Simulation summary

Task: estimate the DD-r2SCANH with spin-orbit coupling result for Pt6S5Br2 (I-4m2, #119).
Answer: smallest vertical gap relative to the band gap Eg, both from DD-r2SCANH 0.19 eV